| compound | space group | method | n(Ag 4d) per atom summed over filled states | normalized first moment of the occupied Ag 4d projected density of states about EF [eV] | n(Al 3p) per atom summed over filled states | normalized first moment of the occupied Al 3p projected density of states about EF [eV] |
|---|---|---|---|---|---|---|
| Ca2AgAl3 | P63/mmc | r²SCAN | 9.7 | -5.54 | 2.8 | -2.68 |